Calculated properties

At the PBE level, the (100) surface of NbCr3C4 in C2/m (14.4 Å film) shows a work function of 3.9 eV.
According to r2SCAN, the (112̄0) facet of rhombohedral dibarium nitride (Ba₂N) in R3̄m, #166 (film thickness 7.8 Å) has a work function of 1.9 eV.
Measurements on Cr (Im-3m) find a work function of 4.45 eV (approximate, photoelectric threshold). At the PBE level, the (110) facet of α-chromium (film thickness 10.0 Å) (remark: doubtful) shows a work function of 3.8 eV.
At the PBEsol level, the (10-10) surface of BaTl2 in P63/mmc (4.5 Å film) shows a work function of 3.2 eV.
At the PBE level, the (010) facet of orthorhombic TiMo₂ in Fmmm, #69 (film thickness 6.9 Å) shows a work function of 4.7 eV.
According to optB86b-vdW, the (110) facet of CsCl-type AuMg (film thickness 18.4 Å) has a work function of 4.2 eV.
At the PBEsol level, the (100) surface of FeB-type HfSi in Pnma (13.6 Å film) shows a work function of 2.8 eV.
According to PBE, the (10-10) surface of NiAs-type PtSb in P63/mmc (14.6 Å film) has a work function of 4.5 eV.
According to PBEsol, the point defect Pb_Sb (site 2 of 2) in a sheet of GST124 (GeSb₂Te₄) (12.5% Pb substitution) (remark: doubtful) has a work function of 4.8 eV.
According to vdW-DF-cx, a two-dimensional (2D) nanosheet of monoclinic ordered Zr₀.₅Ti₀.₅Se₂ in P2/m, #10 (2 monolayers) has a work function of 5.5 eV.
At the PBE level, the (10-10) surface of ZrTi2N3 in P-3m1 (5.4 Å film) shows a work function of 4.1 eV.
At the PBE level, the (10-10) surface of LaY in R-3m (6.4 Å film) shows a work function of 3.0 eV.
According to PBEsol, a thin film exposing the (001) face of HfTa₂C₃ (approximately 10 Å thick, {110} in cubic notation, with aluminum replacing the outermost tantalum) has a work function of 5.1 eV.
At the PBE+D3(BJ) level, a two-dimensional (2D) nanosheet of trigonal Sn₄S₄Te₃Se in P3m1, #156 (1L nanosheet) (remark: doubtful) shows a work function of 4.9 eV.
At the PBEsol level, the (101) facet of tetragonal Gd₂BiO₂ in I4/mmm, #139 (film thickness 7.4 Å) shows a work function of 2.7 eV.
At the r2SCAN level, a two-dimensional (2D) nanosheet of NbWS₄ shows a work function of 6.0 eV.
According to PBE, the (100) facet of orthorhombic TiMoSi₂ in Pmn2₁, #31 (film thickness 3.9 Å) has a work function of 4.5 eV.
At the PBE level, the (001) facet of monoclinic PtCu₂Al₂ in C2/m, #12 (film thickness 17.8 Å) shows a work function of 3.8 eV.
According to PBE, the (112̄0) facet of trigonal TiWC in P3m1, #156 (film thickness 4.5 Å) has a work function of 3.6 eV.
According to LDA, the (110) facet of cubic Ta₂MoCo in Fm3̄m, #225 (film thickness 6.7 Å) has a work function of 4.6 eV.
At the LDA level, a sheet of SnCuO2 in P4mm (2 layers) (remark: doubtful) shows a work function of 5.2 eV.
At the r²SCAN+rVV10 level, a two-dimensional (2D) nanosheet of rhombohedral MnFeP₂Te₆ in R3, #146 (2 monolayers) (remark: doubtful) shows a work function of 4.7 eV.
At the PBE level, the (100) surface of Sc4AlN5 in C2/m (4.5 Å film) shows a work function of 3.5 eV.
At the PBEsol level, the (010) facet of orthorhombic dicobalt phosphide (film thickness 3.5 Å) shows a work function of 4.9 eV.
In the lab, Rh (fcc, Fm-3m) shows a work function of 4.75 eV (polycrystal). At the PBEsol level, the (311) surface of Rh in Fm-3m (4.6 Å film) shows a work function of 5.2 eV.
According to PBEsol, the (110) surface of L10 NiFe in P4/mmm (3.5 Å film) has a work function of 4.7 eV.
At the PBE level, the (010) facet of orthorhombic CoNiGeSi in Pmc2₁, #26 (film thickness 11.8 Å) shows a work function of 4.3 eV.
According to PBE+D3(BJ), a two-dimensional (2D) nanosheet of monoclinic WTiMo₂Te₈ in Pm, #6 (2 monolayers) (remark: doubtful) has a work function of 4.9 eV.
Measurements on NbN (phase not stated) find a work function of 3.92 eV. At the r²SCAN+rVV10 level, the (112̄0) facet of WC-type niobium nitride (film thickness 11.7 Å) shows a work function of 4.2 eV.
In experiments on ZrN (Fm-3m), the work function is 3.9 eV. At the revPBE level, the (101̄0) facet of hexagonal zirconium nitride (ZrN) in P6₃/mmc, #194 (film thickness 11.1 Å) shows a work function of 3.3 eV.
According to r2SCAN, the (110) facet of tetragonal ordered Si₀.₅Sn₀.₂₅Ge₀.₂₅ in P4/mmm, #123 (film thickness 8.2 Å) has a work function of 4.5 eV.
At the PBEsol level, the (112̄0) facet of hexagonal molybdenum phosphide (MoP) in P6̄m2, #187 (film thickness 8.0 Å) shows a work function of 4.6 eV.